Crystal; Symmetry; Case; Method; Remark; Result
ScSbSe3; P21/m; interstitial Sb; HSE06; further charges may be stable; "transition level (+/3+) above E_v 0.21 eV; transition level (+/3+) below E_c 0.92 eV; transition level (−/+) above E_v 0.71 eV; transition level (−/+) below E_c 0.43 eV"
RbTi2Br9; P2/c; Ti-site vanadium; HSE06; -; "donor level (0/+) above E_v 0.06 eV; donor level (0/+) below E_c 2.63 eV; acceptor level (−/0) above E_v 1.44 eV; acceptor level (−/0) below E_c 1.25 eV"
gamma-Y2Si2O7; -; Si-site P; r²SCAN with HSE06 band edges; -; "transition level (−/+) above E_v 5.13 eV; transition level (−/+) below E_c 1.59 eV; transition level (3−/−) above E_v 6.32 eV; transition level (3−/−) below E_c 0.41 eV"
La3Mo4O16F; P-1; antisite Mo on the La sublattice, 2i site at (0.28, 0.66, 0.11); r²SCAN with HSE06 band edges; -; "triple donor level (2+/3+) above E_v 2.37 eV; triple donor level (2+/3+) below E_c 2.72 eV; double donor level (+/2+) above E_v 2.69 eV; double donor level (+/2+) below E_c 2.40 eV; donor level (0/+) above E_v 3.15 eV; donor level (0/+) below E_c 1.94 eV"
ScGa3N4; Cm; O on N's site, site 2a at 0.56 0 0.24; HSE06; -; "donor level (0/+) above E_v 3.36 eV; donor level (0/+) below E_c 0.03 eV"
InSiP3; Pnma; P-site Se, on the 4c site with fractional coordinates (0.13, 0.25, 0.1); DD-RSH-CAM; -; "donor level (0/+) above E_v 0.45 eV; donor level (0/+) below E_c 0.01 eV"
MgHgZn2Se4; I-42m; Mg-site Al; HSE06; -; "donor level (0/+) above E_v 1.96 eV; donor level (0/+) below E_c 0.02 eV"
ordered Sc0.125Al0.875N; Cm; Sc-site Tm; r²SCAN with HSE06 band edges; 4f levels left out; "donor level (0/+) above E_v 0.73 eV; donor level (0/+) below E_c 4.62 eV"
Zn4(P2S6)3; C2/m; S-site Cl, Wyckoff 8j, x = 0.08, y = 0.35, z = 0.34; r²SCAN+rVV10 with HSE06 band edges; -; "donor level (0/+) above E_v 1.49 eV; donor level (0/+) below E_c 1.27 eV; acceptor level (−/0) above E_v 1.58 eV; acceptor level (−/0) below E_c 1.18 eV"
Mg2HgTe3; Cc; Hg vacancy; r²SCAN+rVV10 with HSE06 band edges; further charges may be stable; "double acceptor level (2−/−) above E_v 1.01 eV; double acceptor level (2−/−) below E_c 1.07 eV"
BaBiSbO6; P-31c; Bi-site Nd; r²SCAN with HSE06 band edges; 4f levels left out; "double acceptor level (2−/−) above E_v 2.37 eV; double acceptor level (2−/−) below E_c 0.99 eV"
Ag2BeSnS4; I-4; S-site F; r²SCAN with HSE06 band edges; -; "donor level (0/+) above E_v 0.98 eV; donor level (0/+) below E_c 1.10 eV; acceptor level (−/0) above E_v 1.04 eV; acceptor level (−/0) below E_c 1.04 eV"
BaSnF4; P4/nmm; Sn-site In; r²SCAN+rVV10 with HSE06 band edges; -; "transition level (−/+) above E_v 2.45 eV; transition level (−/+) below E_c 1.96 eV"
MgAl2Se4; R-3m; vacancy on the Mg sublattice; r²SCAN+rVV10 with HSE06 band edges; further charges may be stable; "donor level (0/+) above E_v 0.14 eV; donor level (0/+) below E_c 1.94 eV; double acceptor level (2−/−) above E_v 1.24 eV; double acceptor level (2−/−) below E_c 0.84 eV"
BaTa2V2O11; R-3m; vacancy on the O sublattice, on the 9d position, fractional coordinates 0.5, 0, 0.5; r²SCAN with HSE06 band edges; "further charges may be stable; By its imaginary polar vibration the perfect crystal would distort at 0 K, and these numbers are for the undistorted form"; "double donor level (+/2+) above E_v 3.23 eV; double donor level (+/2+) below E_c 0.86 eV"
CdSiP2 chalcopyrite; -; antisite Si on the P sublattice; HSE06; -; "donor level (0/+) above E_v 0.31 eV; donor level (0/+) below E_c 1.70 eV; acceptor level (−/0) above E_v 0.80 eV; acceptor level (−/0) below E_c 1.21 eV"